Simulation summary

When S3SeW2 in P3m1 (+3% [11-20] uniaxial strain, lateral dimensions fixed) is calculated with HSE06@PBE, the theoretical VBM–CBM gap is 1.2 eV.

We ran r²SCAN on BiKO6Ru2 in Imm2 and found that its unit cell dimension a is 5.572 Å, its lattice constant b is 7.729 Å, its c is 5.633 Å, its ρ_calc is 7.479 g/cm^3, its mean nearest-neighbor separation is 2.072 Å and its shortest K–X distance (X in the first shell) is 2.485 Å.

When halite (ClNa) is calculated with PBEsol, the unit cell dimension a is 5.594 Å, the ρ_calc is 2.217 g/cm^3, the mean nearest-neighbor separation is 2.797 Å, the shortest Cl–X distance (X in the first shell) is 2.797 Å and the largest Cl–ligand distance in the first coordination shell is 2.797 Å. When it is measured, a = 5.64 Å (cubic) and the density is 2.2 g/cm³ (rocksalt, 298 K).

When MoP4ReTa2 in P3m1 is calculated with rSCAN, the N(E) within ~0.2 eV of EF is 0.400 states/eV per atom.

When BiH3Mg3 in Pm-3m is calculated with PBEsol, the mean atomic volume is 21 Å^3/atom.

We ran PET-OMAD-S (machine-learned potential) on HfVB2 in Pmn21 and found that its lowest ω_opt(Γ) (< 0 if imaginary) is 149.3 cm⁻¹.

When HfO6SnZn2 in R3 (under biaxial strain of -2% in the (0001) plane) is calculated with optB88-vdW, the theoretical VBM–CBM gap is 2.9 eV.

We ran GFN1-xTB (tight binding) on V5CN4 in I4/m and found that its Voigt–Reuss–Hill shear modulus is 78.79 GPa, its VRH-averaged elastic modulus E is 206.1 GPa, its elastic tensor component C11 is 291.3 GPa, its elastic tensor component C12 is 130.4 GPa, its elastic tensor component C13 is 115.5 GPa and its elastic tensor component C33 is 303.8 GPa.

When tetragonal YOCl in P4/nmm (+3.38% shear strain between [001] and [100]) is calculated with r²SCAN, the total energy per atom referenced to zero strain is 1.853 meV per atom and the shear stress is 1.034 GPa.

We ran PBE on HgMn2SSe2 in Imm2 (on the lattice of HgZn2SSe2) and found that its largest local spin magnetic moment μ_spin is 4.287 μB.

We ran HSE06@PBE on YAlN2 in P3m1 and found that its theoretical VBM–CBM gap is 3.0 eV.

We ran LDA on TaW2SnSe8 in Pmm2 (remark: doubtful: it includes the strain energy of another functional's geometry) and found that its E_f is -0.4 eV per atom.